Simulation summary

Formula, Method, Remark, Result
the reaction Rh(CF3C(O)CC(CF3)O)(CO)2* → Rh(CO)2* + CF3C(O)CC(CF3)O* on Rh(211), harmonic transition-state theory on optB88-vdW//rev-vdW-DF2, "the same calculation in rev-vdW-DF2 missed its lab check on barriers; the barrier may be too low, as DFT didn't follow the whole path", "log10 of the forward rate constant in s⁻¹ (200 °C) 4.7; log10 of the forward rate constant in s⁻¹ (300 °C) 6.1; log10 of the forward rate constant in s⁻¹ (400 °C) 7.2; log10 of the backward rate constant in s⁻¹ (300 °C, per site at unit coverages) 8.1"
elementary step CH2CO* → CH2* + CO* on RuAl(110) with mixed Al/Ru termination, harmonic transition-state theory on rev-vdW-DF2, this method missed its lab check on barriers; the saddle is mainly another motion than the bond's breaking, "log10 of the forward rate constant in s⁻¹ (200 °C) 6.6; log10 of the forward rate constant in s⁻¹ (300 °C) 7.8; log10 of the forward rate constant in s⁻¹ (400 °C) 8.6; log10 of the backward rate constant in s⁻¹ (300 °C, per site at unit coverages) 0.5; log10 of the reaction probability per collision from the gas (300 °C) 0.0"